Calculated properties

1. MgCd₂Te₃ (Cc), point defect V_Mg: r2SCAN+rVV10 with HSE06 band edges (remark: further charges may be stable) (2+/0) transition level above the valence band 0.26 eV, (2+/0) transition level below the conduction band 1.88 eV, (−/2−) double acceptor level above the valence band 0.99 eV, (−/2−) double acceptor level below the conduction band 1.15 eV
2. HfZrO₄ (Pc), W_Hf–Y_Hf, compositionally ordered alloy: PBE0 (remark: some electrons of W_Hf–Y_Hf(-4) may be the host's own) (2−/4−) transition level above the valence band 5.48 eV
3. Ga₅P₃Se₃ (Pmm2), point defect P_Ga, position 1a, x/a = 0, y/b = 0, z/c = 0: r2SCAN with HSE06 band edges (remark: further charges may be stable) (0/−) acceptor level above the valence band 1.15 eV, (0/−) acceptor level below the conduction band 0.44 eV, (−/2−) double acceptor level above the valence band 1.58 eV, (−/2−) double acceptor level below the conduction band 0.01 eV
4. cubic Na₂S, point defect Cl_S: HSE06 (+/0) donor level above the valence band 3.42 eV, (+/0) donor level below the conduction band 0.11 eV
5. In₂GeSe (I4̄2d), point defect V_Ge: r2SCAN+rVV10 with HSE06 band edges (remark: further charges may be stable) (2+/0) transition level above the valence band 0.36 eV, (2+/0) transition level below the conduction band 0.13 eV
6. Ba₈Al₁₀O₅(BO₃)₁₂ (P1̄), point defect N_O, crystallographic site 2i, (x, y, z) = (0.2, 0.85, 0.33): r2SCAN with HSE06 band edges (remark: further charges may be stable) (0/−) acceptor level above the valence band 2.72 eV, (0/−) acceptor level below the conduction band 3.53 eV
7. La₂Ta₃O₈S₂ (Pnnm), point defect F_O, 8h site at (0.21, 0.72, 0.25): HSE06 (remark: further charges may be stable) (+/0) donor level above the valence band 1.22 eV, (+/0) donor level below the conduction band 0.58 eV
8. AgZn₂InS₄ (I4̄2m), point defect V_S: DD-RSH-CAM (2+/0) transition level above the valence band 1.22 eV, (2+/0) transition level below the conduction band 1.53 eV
9. LaBiCu2O2Se2 (P4mm), F on O's site: HSE06 (+/0) donor level above the valence band 1.01 eV, (+/0) donor level below the conduction band 0.00 eV
10. Ba3SiO5 (I4/mcm), Cl on O's site, site 4c at 0 0 0: DD-RSH-CAM (remark: further charges may be stable) (+/0) donor level above the valence band 5.90 eV, (+/0) donor level below the conduction band 0.62 eV
11. alpha-Al₂O₃, Mg_Al–V_O: HSE06 (+/0) donor level above the valence band 3.91 eV, (+/0) donor level below the conduction band 4.19 eV, (0/−) acceptor level above the valence band 4.65 eV, (0/−) acceptor level below the conduction band 3.46 eV
12. alpha-SnSe (Pnma), point defect V_Se: r2SCAN+rVV10 with HSE06 band edges (remark: further charges may be stable) (2+/0) transition level above the valence band 0.57 eV, (2+/0) transition level below the conduction band 0.47 eV
13. CaAl₂Te₄ (P4/nbm), point defect La_Ca: r2SCAN+rVV10 with HSE06 band edges (remark: further charges may be stable) (+/0) donor level above the valence band 1.95 eV, (+/0) donor level below the conduction band 0.03 eV
14. CaAl₄S₇ (Pmn2₁), point defect V_S, on the 4b lattice site at 0.12, 0.31, 0.31: HSE06 (remark: further charges may be stable) (2+/0) transition level above the valence band 1.64 eV, (2+/0) transition level below the conduction band 2.88 eV, (0/2−) transition level above the valence band 3.98 eV, (0/2−) transition level below the conduction band 0.54 eV
15. monoclinic HfO₂, point defect Fᵢ: HSE06 (remark: F_i(+1) can rearrange into a lower defect; the host may rearrange around F_i(0); F_i can rearrange into a lower defect) (+/0) donor level above the valence band 0.52 eV, (+/0) donor level below the conduction band 5.17 eV
16. diamond cubic Si, point defect Cᵢ: r2SCAN with HSE06 band edges (+/0) donor level above the valence band 0.43 eV, (+/0) donor level below the conduction band 0.72 eV, (0/−) acceptor level above the valence band 1.04 eV, (0/−) acceptor level below the conduction band 0.10 eV [measured: Si (Fd-3m): defect level above the valence band 0.27 eV (for C, interstitial, donor, (+/0)), defect level below the conduction band 0.9 eV (for C, donor (+/0), interstitial), defect level above the valence band 1 eV (for C, acceptor (0/-), interstitial), defect level below the conduction band 0.1 eV (for C, interstitial C, acceptor)]